With r2SCAN, we obtain for an ultrathin sheet of ordered In₀.₇₅Ga₀.₂₅Se₀.₇₅S₀.₂₅ (biaxial strain ε_∥ = -1.5%) a hole mass (harmonic mean over directions) of 0.356 m_e, an energy relative to the unstrained cell of 4.108 meV/atom and a mean in-plane stress, positive in tension of -1.306 N/m.

Calculations on ordered CuCl₀.₅Br₀.₅ [P3m1] (+0.8% (0001) biaxial strain) with PBE yield a hole mass (harmonic mean over directions) of 0.650 m_e, an energy relative to the unstrained cell of 0.456 meV/atom and a mean in-plane stress, positive in tension of 0.520 GPa.

With PBE+D3(BJ), we obtain for SnSeS [P1] (-0.5% (001) biaxial strain) a hole mass (harmonic mean over directions) of 0.640 m_e, an energy relative to the unstrained cell of 0.490 meV/atom and a mean in-plane stress, positive in tension of -0.647 GPa.

With PBEsol, we obtain for rhombohedral FeF3 [R-3c] (+3.38% shear strain between [11-20] and [1-100]) (remark: doubtful) a hole mass (harmonic mean over directions) of 1.339 m_e.

Calculations on Ba₂SrSi₆N₂O₁₂ [P3] (at 3 GPa) with r2SCAN yield a hole mass (harmonic mean over directions) of 2.038 m_e.

Calculations on Ca₂ScVO₆ [I4/m] (-2% (001) biaxial strain) with r2SCAN+rVV10 (remark: doubtful) yield a hole mass (harmonic mean over directions) of 0.708 m_e.

With r2SCAN, we obtain for Y₄AsO₄Cl [P2/m] ([010] axis strained uniaxially by +0.5%) (remark: doubtful) a hole mass (harmonic mean over directions) of 0.741 m_e.

With GLLB-SC, we obtain for ordered Mg₀.₂₅Zn₀.₇₅O [Cc] (-2% (001) biaxial strain) a hole mass (harmonic mean over directions) of 0.985 m_e.

With PBE+D3(BJ), we obtain for SrPbSn₂O₆ [Amm2] a hole mass (harmonic mean over directions) of 1.100 m_e.

Calculations on MoSSe [P-6m2] (sheared by +6.75% between the [11-20] and [1-100] axes) with LDA yield a hole mass (harmonic mean over directions) of 0.779 m_e, an energy relative to the unstrained cell of 21.76 meV/atom and a shear stress of 5.620 GPa.

With r2SCAN, we obtain for Na₅LiS₆ [Amm2] (-2.25% (001) biaxial strain) a hole mass (harmonic mean over directions) of 0.909 m_e, an energy relative to the unstrained cell of 4.512 meV/atom and a mean in-plane stress, positive in tension of -1.561 GPa.

With PBEsol, we obtain for BAl3N4 [Cm] a hole mass (harmonic mean over directions) of 0.796 m_e.